trigonal Li2AuAl3 (No. 156) / PBEsol / volume per atom 15.6 Å³/atom
tetragonal ScIrPd2H2 (No. 139) / PBEsol / volume per atom 11.1 Å³/atom
monoclinic TiPN3 (No. 4) / r²SCAN / volume per atom 13.3 Å³/atom
trigonal Cd2GaTe2I3 (No. 156) / r²SCAN / volume per atom 35.6 Å³/atom